r2SCAN + SOC + Boltzmann transport with a constant mean free path run on HfRhSn (P-62c), cell and coordinates from the r²SCAN meta-GGA (remark: not checked against measurements) finished: orbital magnetoresistance with the field perpendicular to the current (three-axis average, field × mean free path = 100 T nm) = 1.2 %, orbital magnetoresistance with the field perpendicular to the current (three-axis average, field × mean free path = 1000 T nm) = 50 %, three-axis-averaged longitudinal orbital magnetoresistance at Bλ = 100 T·nm = 0.72 %, three-axis-averaged longitudinal orbital magnetoresistance at Bλ = 1000 T·nm = 28 %
a collision-limit estimate on r2SCAN-D4//PBE0-D3(BJ) run on gas-phase reaction MoO2Et2 → MoO2Et + Et (remark: not checked against measurements) finished: log₁₀ of the upper-bound high-pressure-limit rate coefficient in s⁻¹ at 200 °C = -8.1, log₁₀ of the upper-bound high-pressure-limit rate coefficient in s⁻¹ at 300 °C = -3.3, log₁₀ of the upper-bound high-pressure-limit rate coefficient in s⁻¹ at 400 °C = 0.1
transition-state theory on rev-vdW-DF2//r2SCAN+rVV10 run on Mo(110) (clean surface), MoCl5 adsorbed on a full inhibitor layer of butyl(dimethylamino)dimethylsilane (bound by SiMe2(nBu)(NMe2) → SiC8H20N* + ½ H2; 2.0 per nm²), less one molecule per cell,, surface cell area 1.54 nm² (remark: not checked against measurements; with estimated vibrations) finished: Ea(molecular desorption, 400 °C) in the Arrhenius rate law = 6.11 eV, log10 of the rate coefficient for molecular desorption in s⁻¹ at 250 °C = -40.8, log10 of the rate coefficient for molecular desorption in s⁻¹ at 400 °C = -27.7, log10 of the rate coefficient for molecular desorption in s⁻¹ at 550 °C = -19.4
r2SCAN+rVV10 run on Mg adatom on a free-standing 1H-MoSe2 monolayer with two neighbouring V_Se2 column vacancies, top and bottom Se missing in each, transition state for permeation through the layer finished: vertical distance from the sheet midplane = 0.00 angstrom, Mg Bader charge = 1.51 e, Hirshfeld atomic spin moment, Mg = 0.18 μB, net spin magnetization = 2 μB, shortest Mg–Mo interatomic distance = 2.52 angstrom, shortest Mg–Se interatomic distance = 2.80 angstrom
HISS run on monoclinic HfO2 (P21/c), H_i–N_O pair, at the O site with 3 Hf neighbors (average distance 2.08 Å), spin moment 1 μB in the +1 charge state and 0 μB in the 0 charge state (remark: one charge is never the lowest (negative U); the host also self-traps holes; such barriers missed their lab check, and real ones can be far lower) finished: classical thermal barrier for hole capture from the 1D configuration-coordinate model, starting charge state 0 = 0.04 eV, activation barrier for capture of a hole at charge 0, Marcus model = 0.02 eV
r2SCAN+rVV10 run on amorphous SiO2 with 4.1 OH per nm², etch step (*O)3Si(OH) + HF(g) + H2O(g) → (*O)2SiF(OH) + *OH + H2O(g) (HF breaking the Si-O back bond, with H2O as the proton's relay), at a site where one Si atom starts bonded to O at 1.59, O at 1.61, O at 1.64, O at 1.65 Å, 1.45 nm² cell (remark: not checked against measurements; a better way to the gas may need less; one patch of a glass that a learned potential made; one site of one small amorphous model; the surface is metastable, as it has a lower form) finished: energy change on desorption of the gaseous product = 0.79 eV
RPBE//r2SCAN+rVV10 run on pristine AlN(10-10) after adsorption of 2.2 HCl/nm², 0.93 nm² supercell finished: vacuum level shift relative to the unmodified surface, referenced to the electrostatic potential deep in the slab = 0.98 eV
rev-vdW-DF2//r2SCAN+rVV10 run on Si(111) surface with each topmost Si atom bonded to one H atom, etch step (*Si)SiCl3 + H2O(g) → *SiH + SiCl3(OH)(g) (H2O breaking the last Si-Si back bond), cell area 1.15 nm² (remark: r2SCAN+rVV10 missed its lab check on barriers) finished: forward barrier from the adsorbed state = 1.75 eV, energy of the transition state with respect to the infinitely separated reactants = 1.56 eV, reverse barrier from the adsorbed products = 2.33 eV, overall reaction barrier, taken as the greatest climb from any state to a later one on the energy profile including desorption = 1.75 eV